Calculated properties

Sr3Ni7B2 (R-3m); DFT-r2SCAN; Sr 4d partial density of states at the Fermi level per eV per Sr atom 0.17; Ni 3d partial density of states at the Fermi level per eV per Ni atom 0.19; B 2p partial density of states at the Fermi level per eV per B atom 0.20